DFT results

* L12-ordered Fe3Pt, Ti(Pt) center, 1 of 8 replaced: WC (remark: doubtful) electronic density of states near the Fermi level (within about 0.4 eV) 1.204 states/eV per atom, spin polarization around the Fermi energy -44.21 %, total spin moment per cell 63.09 μ_B, max. atomic spin moment ms 2.650 μ_B
* Pd3In2Sb, thin film exposing the (110) face, ~12 Å thick, indexed on the ordered crystal's axes: HSE06 calculated E_gap 0.00 eV
* VMo (Fd-3m), (001) surface plane, 10.6 Å thick layer: r²SCAN electronic density of states near the Fermi level (within about 0.2 eV) 0.852 states/eV per atom, spin polarization around the Fermi energy 16.30 %, max. atomic spin moment ms 2.249 μ_B
* Ag4Al7 (P1), N(i)^0 center, 33 atoms/cell: r²SCAN largest displacement magnitude among host-lattice atoms 0.369 Å
* TiSn3S8 (R-3m), N(S) center (next to 2 Sn and 1 Ti), 1 of 16 replaced: r²SCAN cell parameter a 7.344 Å, cell length c 17.10 Å, ⟨d⟩ from the doped site to its 3 NNs 2.052 Å, ΔV/V (per-atom volumes) -2.548 %
* Fe6Co (I4/mmm), (110) surface plane, 7.9 Å thick layer: PBEsol E_surf 2.87 J/m2
* Mn2TiSe4 (P-1): HSE06 calculated E_gap 0.00 eV
* Pt2Ni3 (Pm): HISS total magnetic moment per atom 0.79 μB per atom
* Nb2IrAl3 (P6_3/mmc), (10-10) surface plane, 8.9 Å thick layer: r²SCAN calculated E_gap 0.00 eV
* TaRh2 (Cmmm): r²SCAN calculated E_gap 0.00 eV
* Li2RaGeSe4 (I-42m): r²SCAN volume 26.9 A^3/atom
* YSc2N3 (P4/nmm): r²SCAN enthalpy of formation -2.10 eV per atom
* ScCuB (Cmcm), (100) surface, 3.4 Å film: r²SCAN+D3(BJ)-ATM E_surf 2.35 J/m2
* Pt5Ag (P4/mmm): HISS electronic density of states near the Fermi level (within about 0.4 eV) 0.806 states/eV per atom
* SrAgSi (P6_3/mmc), C(i)^0 center, 24 atoms/cell: HSE06 electronic density of states near the Fermi level (within about 0.4 eV) 0.472 states/eV per atom
* CoRe2O8 (P-3): r²SCAN+rVV10 cell parameter a 5.681 Å, cell length c 5.888 Å
* Pd6Au5Ag (P2/m), (001) surface, 20.6 Å film: HSE06 electronic density of states near the Fermi level (within about 0.2 eV) 0.363 states/eV per atom
* B2 CoFe (Pm-3m), Ru substituting for Co, 1 in 16: PBEsol+DMFT largest paramagnetic-state d-shell local moment at long times 2.315 μ_B, largest unscreened (instantaneous) d-shell local moment 2.619 μ_B
* AgZn2AlO4 (Fmm2): HSE06 volume 12.3 A^3/atom
* RuO2 (Pa-3), C(O) center, 1 of 16 replaced: PBEsol substitution energy 4.58 eV
* WRh5 (P-62m): MACE-MPA-0 (machine-learned potential) volume 14.3 A^3/atom
* zinc-blende InAs, Re(In) center, with 6.25% rhenium: vdW-DF-cx calculated maximum bandgap in the neighbourhood of the Fermi energy 0.256 eV, calculated HOMO-LUMO gap 0.000 eV [observed: undoped InAs (sphalerite, F-43m): band gap = 0.36 eV (at Γ)]
* V2Mo2Ge3Si5 (Amm2): HSE06 electronic density of states near the Fermi level (within about 0.4 eV) 0.291 states/eV per atom
* WVS3Se (P3m1): HISS max. atomic spin moment ms 1.269 μ_B
* AsP (P2_1/m), isolated sheet, 2 ML: vdW-DF2 ionisation energy 5.55 eV
* B6AlInSb6As2 (Fmm2): HSE06 (remark: doubtful: it includes the strain energy of another functional's geometry) ΔE_mix vs. Pmm2 B3AlSb3As and Pmm2 B3InSb3As 2.850 meV/atom
* TaMoS4 (R3m): HSE06+D3(BJ) electronic density of states near the Fermi level (within about 0.4 eV) 0.278 states/eV per atom
* Ca6Mg2N (Fm-3m), (111) surface plane, 11.8 Å thick layer: PBEsol work function 3.35 eV
* Mg3CdPdPtCu6 (R3m): PBEsol enthalpy of formation -0.27 eV per atom
* Cs2CaCl2I2 (I4/mmm), Se substituting for I, 1 in 10: PBEsol total spin moment per cell 1 μ_B, max. atomic spin moment ms 0.681 μ_B
* Cd2Zn3S2Se3 (R3m): HSE06 calculated minimum direct band gap 1.744 eV
* TiCrC (R3m), (11-20) surface plane, 8.9 Å thick layer: HSE06 calculated E_gap 0.00 eV